Calculated properties

formula	method	conduction band offset (Al0.375Ga0.625P relative to GaP) [eV]	valence band offset (GaP relative to Al0.375Ga0.625P) [eV]	theoretical energy gap of GaP [eV]	theoretical energy gap of Al0.375Ga0.625P [eV]
junction between GaP and AlxGa1−xP (x = 0.375), strained to GaP (001)	HSE06 + spin-orbit coupling	-0.220	0.217	2.22	2.21